First-principles data

Mg₂SnSiN₄ [I-4, no. 82] | LDA | direction-averaged hole mass m_h (harmonic mean): 1.059 m₀
AlSiO₃ [P-31m, no. 162] | vdW-DF3-opt1 | V/N: 11 Å³/atom
ordered AlP₀.₈Sb₀.₂ [I-4, no. 82] | PBEsol (remark: doubtful) | electron effective mass m*: 0.32 m₀
CaNbSbO₆ [Cm, no. 8] | HSE06 (remark: doubtful: it includes the strain energy of another functional's geometry) | mixing energy relative to CaNb₂O₆ and CaSb₂O₆ in the C2/m structure: 22.15 meV per atom
Ba₂MgSeO₆ [Fm-3m, no. 225] | PBEsol | Voigt–Reuss–Hill shear modulus: 80.89 GPa | VRH Young's modulus: 200.9 GPa | elastic modulus C11: 203.9 GPa | elastic modulus C12: 92.59 GPa | elastic modulus C44: 104.0 GPa
Nb₂TiSiC₄ [P3m1, no. 156] | HSE06 | near-Fermi-level density of states (DOS, window half-width ≈ 0.2 eV): 0.360 states/eV per atom | Voigt–Reuss–Hill shear modulus: 78.33 GPa | VRH Young's modulus: 208.0 GPa | elastic modulus C11: 325.9 GPa | elastic modulus C12: 127.5 GPa | elastic modulus C13: 138.3 GPa
ScTiFeRe₃ [R3m, no. 160] | MACE-MPA-0 (machine-learned potential) | shear sound speed (polycrystalline): 2.651 km/s | Debye temperature derived from elastic moduli: 350.2 K
CsRbGeCl₄ [I4mm, no. 107], -1% uniaxial strain along [110] | r2SCAN | lowest q = 0 optical phonon frequency ν_opt (minus sign if imaginary): -112.8 1/cm